DFT results

According to HSE, the Si2N• dangling-bond center near the nitrided SiO2/Si(001) interface (1.9 Å into the amorphous SiO2 from interface 2, total charge -1, reaction: N-H → bare N + H in a nearby bond) (remark: one path at one site in one model; not checked against measurements) has an energy of the transition state relative to the neutral passivated site alone and an electron at the conduction edge of Si of 3.56 eV.